Simulation summary

At the transition-state theory with Eckart tunneling on ωB97M-V//ωB97X-D3(BJ) (ωB97X-V for some structures) level, the gas-phase silylation reaction MoBr4 + SiH2Cl2 → Mo(SiHCl2)Br3 + HBr (remark: not checked against measurements) shows a log10 of the reaction probability per collision (100 °C, high-pressure limit) of -23.9, a log10 of the reaction probability per collision (200 °C, high-pressure limit) of -19.8, a log10 of the reaction probability per collision (300 °C, high-pressure limit) of -17.1 and a log10 of the reaction probability per collision (400 °C, high-pressure limit) of -15.2.
According to transition-state theory with Eckart tunneling on ωB97M-V//ωB97X-D3(BJ), the gas-phase protolysis Pt(MeCp)(CH3)3 + HBr → Pt(MeCp)(CH3)2Br + CH4 (remark: this method missed its lab check on rates) has a log10 of the reaction probability per collision (100 °C, high-pressure limit) of -17.4, a log10 of the reaction probability per collision (200 °C, high-pressure limit) of -14.7, a log10 of the reaction probability per collision (300 °C, high-pressure limit) of -12.9 and a log10 of the reaction probability per collision (400 °C, high-pressure limit) of -11.6.
According to transition-state theory with Eckart tunneling on ωB97M-V//ωB97X-D3(BJ), the homogeneous gas-phase protolytic reaction between Ta(CH3)3Cl2 and PH3 producing Ta(CH3)3(PH2)Cl and HCl (remark: this method missed its lab check on rates) has a log10 of the reaction probability per collision (100 °C, high-pressure limit) of -24.8, a log10 of the reaction probability per collision (200 °C, high-pressure limit) of -20.4, a log10 of the reaction probability per collision (300 °C, high-pressure limit) of -17.5 and a log10 of the reaction probability per collision (400 °C, high-pressure limit) of -15.5.
At the transition-state theory with Eckart tunneling on ωB97M-V//ωB97X-D3(BJ) level, the gas-phase reaction Ru(C2H5)Cp(CO)2 + SiCl(OSiH3)3 → Ru(C2H5)Cl(CO)2 + Si(OSiH3)3(cyclo[CHCHCHCHCH]) (second reactant: a molecular model of a chloride; surface modeled: silica) (remark: not checked against measurements) shows a log10 of the reaction probability per collision (100 °C, high-pressure limit) of -36.4, a log10 of the reaction probability per collision (200 °C, high-pressure limit) of -30.4, a log10 of the reaction probability per collision (300 °C, high-pressure limit) of -26.5 and a log10 of the reaction probability per collision (400 °C, high-pressure limit) of -23.7.